{"compound": "α-cristobalite SiO2(101) with 4.9 F per nm²", "system": "ligand transfer F* + Ga(NMe2)3 → NMe2* + GaF(NMe2)2, which hands NMe2 to a top Si atom (originally bonded to 3 O and 1 F), 1.63 nm² cell", "method": "r2SCAN+rVV10", "r(N–Si) for the newly formed bond, product [Å]": 1.68}